Computed values

Calculations on the reaction Mo(C6H6)2 → C12H11Mo* + H* (by C-H scission) at a full inhibitor layer of aniline (bound by aniline → C6H6N* + ½ H2; 2.6 per nm²) on bare molybdenum(110) (1.54 nm² supercell) with rev-vdW-DF2//r2SCAN+rVV10 (remark: not checked against measurements; a structure isn't fully relaxed; the inhibitors move aside, over an unknown barrier) yield an adsorbed-product state energy with respect to the isolated reactants of 1.19 eV.
Calculations on the reaction FC6H4NH2 → C6H5FN* + H* (by C-H scission) on bare ruthenium(0001) (1.01 nm² supercell) with rev-vdW-DF2//r2SCAN+rVV10 (remark: not checked against measurements) yield an adsorbed-product state energy with respect to the isolated reactants of -2.61 eV.
With HSE06-D3(BJ)//r2SCAN+rVV10, we obtain for the reaction O-H* + HfCpCl3 → O-HfCl3* + CpH (HfCpCl3 = trichloro(cyclopentadienyl)hafnium) at a full inhibitor layer of bis(dimethylamino)dimethylsilane (bound by SiMe2(NMe2)2 + H* → SiC4H12N* + C2H7N; 2.1 per nm²) on OH-terminated amorphous SiO2 (4.1 OH nm⁻²) (1.45 nm² supercell) (remark: not checked against measurements; one patch of a glass that a learned potential made; the slab has a lower form) an adsorbed-product state energy with respect to the isolated reactants of 0.28 eV.